With DD-PBE0 on HSE06 geometries, we obtain for Ga on Al's site next to interstitial H in wurtzite AlN [P63mc] (charge 0, spin 1/2, about Cs symmetry, nucleus: Al with 4 N at 1.90 to 1.92 Å and 1 H at 1.97 Å, 1.97 Å from the atom with the most spin, mean of 2 alike) (remark: this charge is never the stable one; the isotropic part lacks core polarization) an isotropic hyperfine parameter a for ²⁷Al of -12.6 MHz and a ²⁷Al dipolar hyperfine coupling b (A∥ = a_iso + 2b) of 1.35 MHz.